Calculated properties

According to PBEsol, Hf substituting for Zr (site 1 of 2) in Zr$_{3}$N$_{2}$ (zirconium nitride) (space group No. 12) (1 out of 21) has a substitutional energy of 0.14 eV.
At the MACE-MPA-0 (machine-learned potential) level, In substituting for Ag in Mg$_{3}$Ag$_{2}$Ga$_{9}$ intermetallic (space group No. 12) (1 out of 4) shows a substitutional energy of 0.39 eV.
According to SevenNet-0+D3(BJ) (machine-learned potential), As substituting for S (site 1 of 6) in Cd$_{7}$HgS$_{6}$Te$_{2}$ (space group No. 156) (1 out of 18) has a substitutional energy of 1.80 eV.
According to PBEsol, N substituting for S (site 2 of 3) in a sheet of HfPt$_{2}$S$_{3}$Se$_{3}$ (1 out of 9) has a substitutional energy of 3.10 eV.
According to PBEsol, Bi substituting for Te (site 4 of 5) in Hg3Zn2Te5 (space group Cm) (1 in 15) has a substitutional energy of 1.36 eV.
At the SevenNet-l3i5 (machine-learned potential) level, Lu substituting for Y in Y$_{2}$ScGa$_{9}$ intermetallic (space group No. 123) (1 out of 4) shows a substitutional energy of 0.22 eV.
At the r2SCAN level, Ge substituting for C in alpha-Ti$_{3}$C$_{2}$Si (1 out of 16) shows a substitutional energy of 4.20 eV.
According to r2SCAN+D3(BJ), Hg substituting for Au (next to 4 Ag and 8 Au) in Au$_{5}$Ag$_{4}$ intermetallic (space group No. 139) (1 out of 15) (remark: doubtful) has a substitutional energy of 0.28 eV.
At the r2SCAN level, Al substituting for In in Au$_{4}$Zn$_{3}$In intermetallic (space group No. 51) (1 out of 4) (remark: doubtful: it includes the strain energy of another functional's geometry) shows a substitutional energy of -0.57 eV.
According to HSE06, Lu substituting for Sc in Sc$_{3}$O (scandium oxide) (space group No. 167) (1 out of 24) has a substitutional energy of 0.26 eV.
According to PET-OMat-S (machine-learned potential), Mn substituting for Al (next to 1 C and 3 N) in Al$_{6}$C$_{3}$N$_{2}$ (space group No. 166) (1 out of 24) has a substitutional energy of 2.30 eV.
According to PBEsol, Ge substituting for Al in ZrNbAlC (zirconium niobium aluminum carbide) (space group No. 186) (1 out of 8) has a substitutional energy of -0.45 eV.
At the HSE06 level, Pt substituting for Au in Au2ZnAt4 (space group P-42m) (1 in 8) (remark: doubtful: it includes the strain energy of another functional's geometry) shows a substitutional energy of 1.58 eV.
According to PBEsol, Cu substituting for Ag (next to 3 Te) in Rb$_{2}$Ag$_{2}$SeTe (space group No. 187) (1 out of 8) has a substitutional energy of 0.09 eV.
At the MACE-MPA-0 (machine-learned potential) level, Ir substituting for Pt in Ru$_{2}$PtGa$_{4}$ intermetallic (space group No. 139) (1 out of 4) shows a substitutional energy of 0.19 eV.
According to PBEsol, F substituting for O (3-fold site) in Ni5O8 (space group R-3m) (1 in 16) (remark: doubtful) has a substitutional energy of -0.73 eV.
According to PBEsol, Al substituting for Pt in RhPtSi (rhodium platinum silicide) (space group No. 216) (1 out of 8) has a substitutional energy of 0.58 eV.
At the PET-OMat-S (machine-learned potential) level, Pt substituting for Ag in Pd$_{4}$AgZn$_{5}$ intermetallic (space group No. 123) (1 out of 4) shows a substitutional energy of -1.08 eV.
According to r2SCAN+rVV10, S substituting for F (site 1 of 2) in Cd4OF6 (space group P42/nmc) (1 in 24) has a substitutional energy of 5.42 eV.
According to PBEsol, Pt substituting for Pd (site 1 of 2) in Hf$_{5}$Pd$_{3}$ intermetallic (space group No. 123) (1 out of 12) has a substitutional energy of -0.76 eV.
According to r2SCAN, Sc substituting for Lu in LuPt$_{2}$Si$_{2}$ (lutetium platinum silicide) (space group No. 129) (1 out of 8) has a substitutional energy of 0.33 eV.
According to r2SCAN+rVV10, Co substituting for Ga in AgZn$_{2}$GaSe$_{4}$ (silver zinc gallium selenide) (space group No. 6) (1 out of 4) (remark: doubtful: it includes the strain energy of another functional's geometry) has a substitutional energy of 1.12 eV.
At the OFR2 level, In substituting for Mg in MgAg$_{4}$Al$_{2}$ intermetallic (space group No. 166) (1 out of 4) (remark: doubtful: it includes the strain energy of another functional's geometry) shows a substitutional energy of 0.82 eV.
At the MACE-MPA-0 (machine-learned potential) level, Ga substituting for Sn in CaLa$_{2}$CSn (space group No. 10) (1 out of 6) shows a substitutional energy of 1.27 eV.
At the PBEsol level, Ca substituting for Sr in ordered Sr$_{2}$Sb$_{0.5}$As$_{0.5}$ (space group No. 123) (1 out of 16) shows a substitutional energy of 0.05 eV.
At the MACE-MPA-0 (machine-learned potential) level, B substituting for Si (site 1 of 5) in ordered Sn$_{0.1875}$Si$_{0.3125}$Ge$_{0.5}$ (space group No. 156) (1 out of 15) shows a substitutional energy of 1.57 eV.
According to WC, Pb substituting for Sn in HfZrSn (space group P4/nmm) (1 in 8) (remark: doubtful: it includes the strain energy of another functional's geometry) has a substitutional energy of 0.87 eV.
At the r2SCAN level, Mo substituting for Ti (site 1 of 7) in Ti$_{13}$Nb$_{3}$ intermetallic (space group No. 38) (1 out of 26) shows a substitutional energy of -0.20 eV.
According to LDA, P substituting for Te in rock salt gallium telluride (space group No. 225) (1 out of 16) (remark: doubtful: it includes the strain energy of another functional's geometry) has a substitutional energy of 0.61 eV.
According to OFR2, In substituting for Zn (9-fold site) in Pt$_{2}$Zn$_{3}$Ge$_{2}$ (platinum zinc germanide) (space group No. 194) (1 out of 18) (remark: doubtful: it includes the strain energy of another functional's geometry) has a substitutional energy of 0.81 eV.
At the PBEsol level, Zn substituting for B in Mg$_{3}$BN$_{3}$ (magnesium boron nitride) (space group No. 123) (1 out of 8) shows a substitutional energy of 2.62 eV.
At the r2SCAN+D3(BJ) level, Si substituting for In in Bi2Te3-type indium(III) telluride (space group No. 166) (1 out of 14) (remark: doubtful: it includes the strain energy of another functional's geometry) shows a substitutional energy of 1.12 eV.